Computed values

EAM (force field) gives Fe4Co3Pd [#123] (ordered P4/mmm structure with 33% unlike-atom pairs) an E − E(Im-3m ordering) of -10.73 meV/atom.